First-principles data

| Crystal | Space group | Method | Result |
|---|---|---|---|
| Pd4 Sn3 Sr2 Zn1 | P-4m2, tetragonal | DFT-r2SCAN | PDOS(EF) of strontium 4d orbitals per eV per atom of Sr 0.48; PDOS(EF) of palladium 4d orbitals per eV per atom of Pd 0.25; PDOS(EF) of zinc 3d orbitals per eV per atom of Zn 0.007; PDOS(EF) of tin 5s orbitals per eV per atom of Sn 0.048; PDOS(EF) of tin 5p orbitals per eV per atom of Sn 0.69 |
| C4 La1 Sr1 | C2/m, monoclinic | DFT-r2SCAN | PDOS(EF) of strontium 4d orbitals per eV per atom of Sr 0.14; PDOS(EF) of lanthanum 5d orbitals per eV per atom of La 0.45; PDOS(EF) of lanthanum 4f orbitals per eV per atom of La 0.068; PDOS(EF) of carbon 2p orbitals per eV per atom of C 0.11 |
| Ta5Nb4In2 | C2/m | DFT-r2SCAN | PDOS(EF) of tantalum 5d orbitals per eV per atom of Ta 0.90; PDOS(EF) of niobium 4d orbitals per eV per atom of Nb 1.03; PDOS(EF) of indium 5s orbitals per eV per atom of In 0.044; PDOS(EF) of indium 5p orbitals per eV per atom of In 0.35 |
| Mg3Pd2Pt2 | C2/m | DFT-r2SCAN | PDOS(EF) of palladium 4d orbitals per eV per atom of Pd 0.18; PDOS(EF) of platinum 5d orbitals per eV per atom of Pt 0.36 |
| Ca1 Cu2 Sb2 | P4/nmm, tetragonal | DFT-r2SCAN | PDOS(EF) of calcium 3d orbitals per eV per atom of Ca 0.14; PDOS(EF) of copper 3d orbitals per eV per atom of Cu 0.11; PDOS(EF) of antimony 5s orbitals per eV per atom of Sb 0.034; PDOS(EF) of antimony 5p orbitals per eV per atom of Sb 0.37 |
| Ni1 S5 Y7 | Cmcm, orthorhombic | DFT-r2SCAN | PDOS(EF) of yttrium 4d orbitals per eV per atom of Y 0.66; PDOS(EF) of nickel 3d orbitals per eV per atom of Ni 0.42; PDOS(EF) of sulfur 3p orbitals per eV per atom of S 0.068 |
| Ti4GaSn | C2/m | DFT-r2SCAN | PDOS(EF) of titanium 3d orbitals per eV per atom of Ti 0.75; PDOS(EF) of gallium 4s orbitals per eV per atom of Ga 0.008; PDOS(EF) of gallium 4p orbitals per eV per atom of Ga 0.18; PDOS(EF) of tin 5s orbitals per eV per atom of Sn 0.011; PDOS(EF) of tin 5p orbitals per eV per atom of Sn 0.082 |
| Al12 Cr1 Ni1 | Amm2, orthorhombic | DFT-r2SCAN | PDOS(EF) of chromium 3d orbitals per eV per atom of Cr 0.74; PDOS(EF) of nickel 3d orbitals per eV per atom of Ni 0.25; PDOS(EF) of aluminum 3p orbitals per eV per atom of Al 0.17 |
| Ag2CuTeS4 | I-4 | DFT-r2SCAN | PDOS(EF) of silver 4d orbitals per eV per atom of Ag 0.17; PDOS(EF) of copper 3d orbitals per eV per atom of Cu 0.54; PDOS(EF) of tellurium 5s orbitals per eV per atom of Te 0.40; PDOS(EF) of tellurium 5p orbitals per eV per atom of Te 0.058; PDOS(EF) of sulfur 3p orbitals per eV per atom of S 0.73 |
| Au2 In1 Sc1 | P4/mmm, tetragonal | DFT-r2SCAN | PDOS(EF) of scandium 3d orbitals per eV per atom of Sc 0.58; PDOS(EF) of gold 5d orbitals per eV per atom of Au 0.061; PDOS(EF) of indium 5s orbitals per eV per atom of In 0.14; PDOS(EF) of indium 5p orbitals per eV per atom of In 0.33 |
| Sb1 Sn3 Ta12 | Pmmm, orthorhombic | DFT-r2SCAN | PDOS(EF) of tantalum 5d orbitals per eV per atom of Ta 1.17; PDOS(EF) of tin 5s orbitals per eV per atom of Sn 0.017; PDOS(EF) of tin 5p orbitals per eV per atom of Sn 0.16; PDOS(EF) of antimony 5s orbitals per eV per atom of Sb 0.013; PDOS(EF) of antimony 5p orbitals per eV per atom of Sb 0.10 |
| Ba3 O7 Pd2 | I4/mmm, tetragonal | DFT-r2SCAN | PDOS(EF) of barium 5d orbitals per eV per atom of Ba 0.057; PDOS(EF) of palladium 4d orbitals per eV per atom of Pd 1.22; PDOS(EF) of oxygen 2p orbitals per eV per atom of O 0.52 |